Calculated properties

Task: estimate the ωB97M(2)//PBE0-D3(BJ) result for the gas-phase reaction SiH3(nPr) → SiH2 + C3H8.
Answer: reaction enthalpy at 298 K 222.2 kJ/mol